beta-silicon nitride, Ga dopant on a Si site, charge 0, spin 1/2, about Cs symmetry, nucleus: N with 2 Si at 1.77 Å and 1 Ga at 1.95 Å, with the most spin; DFT-HSE06; ¹⁴N principal hyperfine coupling constant (smallest in magnitude): -7.68 MHz; intermediate-magnitude principal value of the ¹⁴N hyperfine tensor: -8.23 MHz; largest-magnitude principal value of the ¹⁴N hyperfine tensor: 97.0 MHz; core spin-polarisation contribution to the ¹⁴N Fermi contact term: -35.0 MHz